DFT results

## Si2N2O in Cmc21, H migration by the interstitial mechanism, path: the lowest for long-range travel along one line, charge +1
DFT-r2SCAN results
remark: a rival form or path lies close; not checked against measurements
activation energy for migration under hydrostatic strain, volume change -1.5%: 1.669 eV
activation energy for migration under hydrostatic strain, volume change +1.5%: 1.563 eV
migration energy at -2% biaxial strain in the (001) plane: 1.750 eV
migration energy at +2% biaxial strain in the (001) plane: 1.552 eV
hopping barrier at ε = -1% under uniaxial stress σ ∥ [100]: 1.597 eV
hopping barrier at ε = +1% under uniaxial stress σ ∥ [100]: 1.628 eV

## β-gallia in C2/m, vacancy-mediated Sn diffusion on the Ga sublattice, path: the lowest for long-range travel along one line, charge -2
DFT-r2SCAN results
remark: depends on the cell's size; not checked against measurements
activation energy for migration under hydrostatic strain, volume change -1.5%: 2.874 eV
activation energy for migration under hydrostatic strain, volume change +1.5%: 2.795 eV
migration energy at -2% biaxial strain in the (001) plane: 2.659 eV
migration energy at +2% biaxial strain in the (001) plane: 2.951 eV
hopping barrier at ε = -1% under uniaxial stress σ ∥ [100]: 2.740 eV
hopping barrier at ε = +1% under uniaxial stress σ ∥ [100]: 2.933 eV

## orthorhombic hafnium dioxide in Pca2<sub>1</sub>, diffusion of interstitial vanadium, path: the lowest for long-range travel along one line, charge +2
DFT-r2SCAN results
remark: depends on the cell's size; the supercell may bias an open shell's anisotropy; not checked against measurements
activation energy for migration under hydrostatic strain, volume change -1.5%: 2.888 eV
activation energy for migration under hydrostatic strain, volume change +1.5%: 3.053 eV
migration energy at -2% biaxial strain in the (001) plane: 2.870 eV
migration energy at +2% biaxial strain in the (001) plane: 3.116 eV
hopping barrier at ε = -1% under uniaxial stress σ ∥ [100]: 2.934 eV
hopping barrier at ε = +1% under uniaxial stress σ ∥ [100]: 3.010 eV

## diamond (carbon), diffusion of interstitial Zr, path: the lowest for long-range travel, charge 0
DFT-r2SCAN results
remark: depends on the cell's size; a rival form or path lies close; this method missed its lab check
activation energy for migration under hydrostatic strain, volume change -1.5%: 3.295 eV
activation energy for migration under hydrostatic strain, volume change +1.5%: 3.371 eV
migration energy at -2% biaxial strain in the (001) plane for the most favorable orientation: 2.504 eV
migration energy at +2% biaxial strain in the (001) plane for the most favorable orientation: 3.246 eV
diffusion barrier for the most favourable orientation under uniaxial [110] loading, strain -1%: 3.264 eV
diffusion barrier for the most favourable orientation under uniaxial [110] loading, strain +1%: 3.304 eV